First-principles data

Compound	System	Theory	Remark	Result
atomic Zn adlayer on Ir(111)	periodic surface cell of 1.03 square nanometres	r2SCAN+rVV10//rev-vdW-DF2	not checked against measurements; lies above a mixture of thinner and denser layers in rev-vdW-DF2	mean adsorption energy per adsorbate (negative if bound) (3.9 per nm²) -2.34 eV; mean adsorption energy per adsorbate (negative if bound) (5.8 per nm²) -2.41 eV; mean adsorption energy per adsorbate (negative if bound) (7.8 per nm²) -2.43 eV; mean adsorption energy per adsorbate (negative if bound) (9.7 per nm²) -2.48 eV; mean adsorption energy per adsorbate (negative if bound) (11.6 per nm²) -2.49 eV; mean adsorption energy per adsorbate (negative if bound) (13.6 per nm²) -2.53 eV
SiMe3Cl adsorbed on Ru(0001), with a quarter layer of O in hcp hollows (2×2)	coverage 0.99 per nm², reacted: split into SiC3H9 (on O) and Cl (on Ru), 1 Si-Cl bond opened	rev-vdW-DF2	not checked against measurements; other products may be lower	reactive adsorption energy from the gas (negative if exothermic) -1.89 eV